- a-In–Ga–Zn–O with cation ratio In:Ga:Zn = 1:1:2, O atom (of a hydroxyl; neighbours Ga at 1.91 Å (which has 4 O), Zn at 2.00 Å (4 O); H at 0.968 Å; 0.97 Å from the defect) at interstitial H (charge +1; as a hydroxyl; nearest metals Ga at 2.4 Å, Zn at 2.5 Å, Ga at 3.2 Å, In at 3.3 Å and In at 3.6 Å): HSE06 on r2SCAN geometries (remark: such values missed their lab check; a learned potential made the glass; the sign means little, as η is near 1) C_Q(¹⁷O) 6.63 MHz, electric field gradient asymmetry parameter 0.94
- (0001) surface of LaF3, reaction La* + F* + CH4(g) → La(CH3)* + HF(g) at a top La atom (originally bonded to 9 F), periodic surface cell, 1.33 nm² in area: RPBE//r2SCAN+rVV10 (remark: not checked against measurements) energy change on ligand uptake 3.09 eV
- an O vacancy near the interface of SiO2 on 4H-SiC(11-20), 0.6 Å into the amorphous SiO2 from interface 2, at a site bonded to 1 C + 1 Si, Fermi level at the VBM of 4H-SiC, against O2 molecules: DFT-HSE06 (remark: one site in one model; not checked against measurements) ΔH_f (q = +2) 2.26 eV, ΔH_f (q = +1) 1.95 eV, ΔH_f (q = 0) 3.05 eV
- L12 scandium trialuminide, Ni substituting for Sc: DFT-r2SCAN (remark: not checked against measurements) lowest principal elastic dipole moment (positive sign: defect expands the lattice) -4.6 eV, P_2, elastic dipole tensor eigenvalue with P_1 ≤ P_2 ≤ P_3 (positive for expansion) -4.6 eV, maximum eigenvalue of the elastic dipole tensor P_ij (positive = expansive) 0.5 eV
- MgCl2(10-14), reaction Mg(C2H5)* + Cl* + C2H6(g) → Mg(C2H5)2* + HCl(g) at a top Mg atom (originally bonded to 5 Cl), 1.56 nm² cell: rev-vdW-DF2//r2SCAN+rVV10 (remark: not checked against measurements) energy change on ligand uptake 2.84 eV
- the reaction CH2N* → CH2* + N* on Mo(321): harmonic transition-state theory on RPBE//rev-vdW-DF2 log10 k_f(200 °C) in s⁻¹ 6.7, log10 k_f(300 °C) in s⁻¹ 7.9, log10 k_f(400 °C) in s⁻¹ 8.7, log₁₀(k_−1/s⁻¹), reverse step, per site with θ = 1 for each reacting adsorbate, T = 300 °C 3.3
- a-In2O3, In atom (bonded to 6 O; 3.67 Å from the defect) at interstitial H (charge -1; as a hydroxyl; nearest metals In at 2.6 Å, In at 2.7 Å, In at 2.8 Å, In at 2.9 Å and In at 3.0 Å): DFT-r2SCAN (remark: such values missed their lab check, which had only other elements; a learned potential made the glass; metals trap two of the electrons, and in HSE06 such forms are almost never as stable as charge +1; includes a lasting rearrangement of the glass; the sign means little, as η is near 1) C_Q(¹¹⁵In) -97 MHz, electric field gradient asymmetry parameter 0.97
- splitting of the B(OH)F-OSi(OH)3 cluster (borosilicate glass model) at its B-O linkage by F⁻ in aqueous medium, 3 additional explicit water molecules, 1 M etchant, associative pathway, not the lowest path found: ωB97M-V/SMD//B3LYP-D4 (remark: this method missed its lab check) free energy of activation ΔG_act (25 °C, max. rise from reactants or any prior minimum) 101.8 kJ mol⁻¹
- 4H-silicon carbide in P6_3mc, H interstitial paired with a H interstitial, 4H polytype, charge -1, spin 1/2, about C1 symmetry, nucleus: Si with 1 H at 1.81 Å and 4 C at 1.89 to 1.94 Å, 3.88 Å from the atom with the most spin: DD-PBE0 on HSE06 geometries (remark: this charge is never the stable one; the isotropic part lacks core polarization) ²⁹Si Fermi contact term -65.5 MHz, ²⁹Si dipolar hyperfine coupling T (A∥ = a_iso + 2T) -4.44 MHz
- pristine amorphous Al2O3 surface, reaction Al* + NbF5(g) → [1 Nb in Al's place, with 2 F adsorbed]* + AlF3(g) at a top Al atom (originally bonded to 3 O), periodic surface cell, 1.11 nm² in area: rev-vdW-DF2//r2SCAN+rVV10 (remark: not checked against measurements; one patch of a glass that a learned potential made) calculated reaction energy of the conversion reaction -1.52 eV
- Rh2Si in Pnma, (011) surface, outer planes as cut: Si2/Si2/Rh2/Rh2 at depths of 0.0/1.0/1.1/2.1 Å, axes: 5.5 × 3.9 × 7.4 Å: rev-vdW-DF2 (remark: not checked against measurements) work function φ 4.90 eV
- a-In–Ga–Zn–O with cation ratio In:Ga:Zn = 1:3:6, Zn atom (bonded to 4 O; 3.45 Å from the defect) at an O vacancy (charge +2; the missing O was bonded to 1 In, 1 Ga and 1 Zn; nearest metals Ga at 2.3 Å, Zn at 2.4 Å, In at 2.5 Å, Ga at 2.7 Å and Zn at 3.2 Å): DFT-r2SCAN (remark: not checked against measurements; a learned potential made the glass; without the cell's charged background, about 0.2 eV higher per unit of positive charge; with the core hole its sign may differ) initial-state ΔBE(Zn 1s) vs. the Zn mean in the defect-free film -0.05 eV, initial-state ΔBE(Zn 1s) vs. the same atom without the defect 0.03 eV
- cubic tungsten in Im-3m, O atoms randomly occupying interstitial sites, c = 12.0/100 per lattice site: LDA on PBEsol geometries (remark: not fully relaxed) Fermi-level DOS per atom 0.50 states/(eV atom)
- bare TiN(100) slab, reaction SiMe3(NMe2) → SiMe3* + NMe2* (SiMe3(NMe2) = (dimethylamino)trimethylsilane), 10 Pa gas pressure, 1.16 nm² cell: transition-state theory on r2SCAN+rVV10 (remark: this method missed its lab check on sticking probabilities; the product can fall back, so it assumes a further step that takes 1 s; with estimated vibrations) log10(net TOF / s⁻¹) at 150 °C, without competing reactions -9.0, log10(net TOF / s⁻¹) at 250 °C, without competing reactions -10.4, log10(net TOF / s⁻¹) at 350 °C, without competing reactions -11.4, log10(net TOF / s⁻¹) at 450 °C, without competing reactions -12.0
- zincblende GeSi, C substituting for Ge, ordered structure, neutral charge state: r2SCAN + T-matrix and Boltzmann transport (remark: this method missed its lab check; the real, disordered material conducts heat much less well) κ_lat(300 K) at a defect concentration of 1×10¹⁷ cm⁻³ 128 W/(m·K), κ_ph (T = 300 K, n_def = 1 × 10¹⁸ cm⁻³) 126 W/(m·K), lattice thermal conductivity at 300 K for a defect concentration of 1 × 10¹⁹ cm⁻³ 116 W/(m·K), κ_ph (T = 300 K, N_def = 1 × 10²⁰ cm⁻³) 74.3 W/(m·K), κ_L at 300 K with 1 × 10²¹ defects/cm³ 28.9 W/(m·K)
- zinc-blende GaAs in F-43m, Ti migration by the interstitial mechanism, path: the lowest for long-range travel, charge +2: DFT-HSE06 (remark: the same calculation in r2SCAN missed its lab check) ΔP_min, lowest principal value of the transition-state elastic dipole tensor less the orientational average of the ground-state one (P > 0 for expansion) 2.3 eV, intermediate principal value of the saddle-point elastic dipole tensor relative to the orientation-averaged ground state (positive = expansive) 5.5 eV, ΔP_max, largest principal elastic dipole of the transition state after subtracting the orientation-averaged ground-state dipole (positive for dilatation of the crystal) 6.0 eV
- Si dangling bond with one Ge, one O and one Si neighbour near the interface of HfO2/SiO2 on (001)-oriented Si0.75Ge0.25 strained to Si, 0.6 Å into the Si0.75Ge0.25 from interface 1, the upper (001) face of Si0.75Ge0.25 against SiO2, total charge 0, reaction: Si-H + H2O → Si-OH + H2: r2SCAN + harmonic transition-state theory (remark: one path at one site in one model; the products have a lower arrangement; only H's modes are counted, with one too many at the saddle; no tunnelling; not checked against measurements) k_r,H/k_r,D at 125 °C 0.5, k_r,H/k_r,D at 400 °C 0.8
- Si3H8* → SiH3SiH2* + SiH3* on the Ni/Si-terminated NiSi(010) surface (b < a < c): r2SCAN+rVV10//rev-vdW-DF2 (remark: the same calculation in rev-vdW-DF2 missed its lab check; an adsorbate has partly split) transition-state energy relative to the adsorbed reactant 0.60 eV
- GaAs (F-43m) with Se on 1.56% of the As sites (3.4×10²⁰ cm⁻³), periodic array of neutral dopants, at the undoped r2SCAN lattice, no spin-orbit coupling: TASK on r2SCAN geometries (remark: not checked against measurements) Fermi energy referenced to the CBM (RBA, dopant-free host, same electron density) 0.539 eV, density of states at the Fermi energy for a rigid-band model of the pristine host with equal electron density 2.5e+21 per eV per cm³
- isolated Ir adatom at an W-alloyed A-type step edge on Ir(111) (W in alternate edge sites): DFT-PBEsol (remark: the same calculation in r2SCAN+rVV10 missed its lab check on barriers; the added element's arrangement is assumed) terrace migration energy for hopping, upper terrace 0.586 eV, energy barrier for hops parallel to the step, at its lower edge 1.561 eV, E_hop for descent over the step (from the upper edge) 0.444 eV, Ehrlich–Schwöbel barrier via hopping (saddle-point energy at the step minus that on the terrace) -1.098 eV, push-out barrier for step descent, from the upper edge 0.596 eV, ΔE_ES for the exchange mechanism, E_TS(descent) − E_TS(terrace) -0.946 eV
- cleavage of the Si–H bond in the SiGe cluster model SiH(GeH3)2-H by aqueous F⁻, 3 extra explicit H2O, [etchant] = 1 M, associative pathway: ωB97M-V/SMD//B3LYP-D4 (remark: this method missed its lab check) free energy of activation ΔG_act (25 °C, max. rise from reactants or any prior minimum) 122.3 kJ mol⁻¹, log10 k (Eyring, per bond, k in s⁻¹, 25 °C, 1 M etchant) -8.6, log_10 of the second-order transition-state theory rate constant per bond in M⁻¹ s⁻¹ (25 °C, dilute limit) -8.6
- ion-pair production in the gas phase (e + GaClBr2 → GaBr2⁺ + Cl⁻ + e): CCSD(T)//ωB97X-D3(BJ) (remark: not checked against measurements) minimum energy thermochemically required for the reaction at 0 K 8.36 eV
- Rb2SbBr6 in Fm-3m, r2SCAN structure: r2SCAN + SOC + Boltzmann transport with a constant relaxation time (remark: the same calculation in r2SCAN missed its lab check on Hall coefficients for a constant mean free path; without dispersion, so weakly bound layers or chains may lie too far apart) ordinary Hall effect (OHE) coefficient at 295 K (weak field, negative for electrons) -10.3 ×10⁻¹⁰ m³/C
- reaction Pt(CH3)2(Cp)* → Pt(CH3)2* + (Cp)* on Si-terminated PtSi(011) (axes b < a < c): optB88-vdW//rev-vdW-DF2 (remark: the same calculation in rev-vdW-DF2 missed its lab check; the barrier may be far too high, as the path may not begin at the reactant's lowest pose) transition-state energy relative to the adsorbed reactant 0.32 eV
- SiO2(101) surface (α-cristobalite) bearing 4.9 OH/nm² as single silanols, reaction O-SiCl3* + NH3 → O-SiCl2(NH2)* + HCl (co-reactant's ligand exchange; following O-H* + SiCl4 → O-SiCl3* + HCl; the grafted Si is bonded to one O of the surface), slab model with a 1.63 nm² lateral cell: transition-state theory on ωB97M-V//r2SCAN+rVV10 (remark: r2SCAN+rVV10 missed its lab check on barriers; the products lie above the transition state) log10 of the rate in s⁻¹ per unoccupied site for gas-phase reactant at 1 Torr crossing the barrier at 100 °C 3.8, log10 of the rate in s⁻¹ per unoccupied site for gas-phase reactant at 1 Torr crossing the barrier at 200 °C 3.6, log10 of the rate in s⁻¹ per unoccupied site for gas-phase reactant at 1 Torr crossing the barrier at 300 °C 3.5, log10 of the rate in s⁻¹ per unoccupied site for gas-phase reactant at 1 Torr crossing the barrier at 400 °C 3.5, log10(k/s⁻¹) from the adsorbed state at 100 °C 6.0, log10(k/s⁻¹) from the adsorbed state at 200 °C 7.5
- amorphous In-Zn-O with In:Zn = 1:2, In atom (with a share of the trapped electrons; neighbours O at 2.15, 2.21, 2.24 and 2.62 Å; nearest metal Zn at 2.62 Å; 3.01 Å from the defect) at interstitial H (charge -1; as a hydroxyl; nearest metals Zn at 2.3 Å, Zn at 2.6 Å, Zn at 2.6 Å, Zn at 2.6 Å and Zn at 2.7 Å): DFT-r2SCAN (remark: a learned potential made the glass; it may ionize in a larger cell; metals trap two of the electrons, and in HSE06 such forms are almost never as stable as charge +1) defect-induced increase in the s-electron population of the atom's sphere 0.17
- monoclinic zirconia in P2_1/c, H interstitial paired with a F interstitial, charge +1, spin 1/2, about C1 symmetry, nucleus: Zr with 7 O at 2.06 to 2.27 Å, 3.06 Å from the atom with the most spin: PBEsol on HSE06 geometries e²qQ/h (⁹¹Zr) -22.8 MHz, site spin magnetisation (Voronoi-cell integration) -0.005 electrons
- Si(100)-(2×1), with one H on each dimer atom, tricarbonyl(trimethylenemethane)ruthenium adsorbed on a full inhibitor layer of butylphosphonic acid (bound by BuPO3H2 + H* → PC4H10O3* + H2; 5.1 per nm²), less one molecule per cell,, 1.18 nm² cell, gas at 10 Pa: transition-state theory on rev-vdW-DF2//r2SCAN+rVV10 (remark: not checked against measurements; with estimated vibrations) log10 of the fractional coverage of physisorbed or chemisorbed intact molecules in equilibrium with the gas at 250 °C, not counting reactions -9.6
- ZB GaN containing silicon dopants on 18.8% of cation sites and compensating cation vacancies at a site fraction of 6.25%, stress-free, Ga36Si9N48 SQS supercell, one configuration: r2SCAN+rVV10 (remark: not checked against measurements) energy relative to the wurtzite-type (B4) structure 33.7 meV per formula unit
- isolated slab with 6 metal-atom layers built from bulk ferroelectric Pca21 Hf0.5Zr0.5O2 in the (100) orientation, polar axis along c, alternating Hf and Zr planes, 1 H2O adsorbed per 26 Å² surface cell on each side: r2SCAN+rVV10 (remark: not checked against measurements) average bond length d_avg of O coordinated to 2 metal atoms at the surface with positive polarization charge 2.00 Å, average Bader charge of 2-fold coordinated O on the positive polar surface -1.25 e, average bond length d_avg of O coordinated to 3 metal atoms at the surface with positive polarization charge 2.14 Å, average Bader charge of 3-fold coordinated O on the positive polar surface -1.35 e, mean length of the bonds from OH to its 2 coordinating metal ions at the positive polar termination 2.15 Å, mean atoms-in-molecules (AIM) charge of OH shared by 2 cations on the positively poled face -0.68 e
- proton-transfer transition state of the gas-phase ligand exchange MoCl5 + (CH3)3CNH2 → Mo((CH3)3CNH)Cl4 + HCl, along the doublet reaction coordinate: ωB97X-D3(BJ) d(H–Cl) of the forming bond 1.40 Å, Mayer bond order of the developing hydrogen–chlorine bond 0.72
- amorphous InGaZnO4, O atom (neighbours Zn at 2.09 Å (which has 5 O), In at 2.14 Å (5 O), In at 2.15 Å (4 O), In at 2.15 Å (5 O); 2.48 Å from the defect) at an O vacancy holding two H (charge 0; as two H on metals; the missing O was bonded to 3 In and 1 Zn; nearest metals Zn at 1.9 Å, In at 2.2 Å, In at 2.2 Å, In at 2.3 Å and Zn at 3.0 Å): HSE06 on r2SCAN geometries (remark: such values missed their lab check; a learned potential made the glass) C_Q(¹⁷O) 1.82 MHz, electric field gradient asymmetry parameter 0.57